First-principles data

| Formula | System | Method | Remark | Bond cleavage energy at 0 K [eV] |
|---|---|---|---|---|
| the gas-phase dissociation CH2FCH=CH2 → CH2FCCH2 + H | parent molecule: 3-fluoropropene | B2GP-PLYP-D3(BJ)//ωB97X-D3(BJ) | not checked against measurements | 4.58 |
| H2NCH2CH2NH2 → CH2NH2 + CH2NH2 (gas phase) | parent molecule: ethylenediamine | CCSD(T)//ωB97X-D3(BJ) | not checked against measurements | 3.23 |
| reaction RuOBr4(g) → RuBr4(g) + O(g) | - | r²SCAN-D4//ωB97X-D3(BJ) | not checked against measurements | 3.64 |
| gas-phase dissociation InMe(OiPr) → InMe + OiPr | - | CCSD(T)//ωB97X-D3(BJ) | not checked against measurements | 1.97 |